Simulation summary

V_O+2F near the interface of a-SiO₂ on a-InGaZnO₄ (model 2), 1.2 angstroms inside the InGaZnO₄ (amorphous) from interface 1
functional: r2SCAN meta-GGA
remark: one site in one model; the defect moves or rebonds away from this site; a nearby site is lower; a lower state of another sort isn't counted; a lower structure may be missing; not checked against measurements
binding energy (positive if bound) relative to 2 separate atoms of interstitial F 7.0 Å into the amorphous InGaZnO4 (Fermi level at the VBM of amorphous InGaZnO4): 2.76 eV